DFT results

Formula & Symmetry & Functional & Result \\
\hline
DyPS4 & I41/acd & r²SCAN & average electron effective mass 1.70 m0 \\
Ba4Zn5Al & I4mm & r²SCAN & Al quadrupolar coupling magnitude 3.26 MHz; highest Al NQR frequency 0.977 MHz \\
C$_{11}$H$_{11}$N$_{3}$O$_{7}$ & P$\bar{1}$ & r2SCAN+rVV10 & H–N nearest-neighbor distance 1.01 Å; H–O nearest-neighbor distance 1.01 Å; C–H nearest-neighbor distance 1.08 Å; C–O nearest-neighbor distance 1.23 Å; C–N nearest-neighbor distance 1.33 Å; shortest C–C bond length 1.34 Å \\
Nb2 Pd3 Pt4 & C2/m & r²SCAN & E$_{form}$ -0.59 eV/atom \\
In1 Li2 Pt1 & F$\bar{4}$3m & r²SCAN & Pt 5d orbital occupancy per atom 9.2; occupied Pt 5d band center relative to the Fermi level -3.06 eV; In 5s orbital occupancy per atom 1.3; occupied In 5s band center relative to the Fermi level -5.98 eV; In 5p orbital occupancy per atom 2.5; occupied In 5p band center relative to the Fermi level -2.72 eV \\
Al1 Fe3 Sc2 & R$\bar{3}$m & r²SCAN & E$_{form}$ -0.25 eV/atom \\
BeAs2 & C2/c & r²SCAN & energy separation ΔE to the next valence band 0.00 eV \\
B1 Fe6 P1 & C2 & r²SCAN & volume per atom 10.7 Å³ per atom \\